Computed values

Bi<sub>3</sub>Sb<sub>2</sub>Se (space group Immm) was studied in SG4, where its density of states within about 0.2 eV of the Fermi level equals 0.452 states/eV per atom.